First-principles data

BaSrNb6O12 (R3m) | SevenNet-0 (machine-learned potential) | maximum zone-centre phonon frequency ω_max of the modelled cell: 541.1 cm^-1
orthorhombic RhGe, (001)-oriented surface, t_film = 9.7 Å | r2SCAN meta-GGA | work function: 4.64 eV
Al2 Cu1 Mn1 (P4/mmm, #123), (110)-oriented surface, t_film = 8.0 Å | optB88-vdW | D(E) averaged from about 0.2 eV below to about 0.2 eV above E_F: 0.590 states/eV per atom | spin polarization P close to the Fermi level: -12.91 % | largest single-site spin moment (m_max): 3.022 μ_B
Ga1 In1 O6 Sc2 (Cm, #8) | DFT (PBE) | mean atomic volume: 12.3 A^3/atom
Ga5P2As2Sb (R3m), (11-20) surface, 6.1 Å film | PBE+D3 | E_vac − E_CBM: 4.70 eV
4Ha-NbSe2, freestanding sheet, N = 3 layers | PBE+D3(BJ) | average nearest-neighbour interatomic distance: 2.592 Å | separation of the outermost nuclei along the surface normal: 15.72 Å | mean interlayer distance: 6.170 Å
B2 CoAl (Pm-3m), (110) surface, 11.9 Å film | PET-OMat-S (machine-learned potential) | E_surf: 2.08 J/m^2
TiTaGe2Si2 (C2) | PET-MAD-S 1.6 (machine-learned potential) (remark: without LO-TO splitting) | highest Γ-point phonon frequency: 362 cm^-1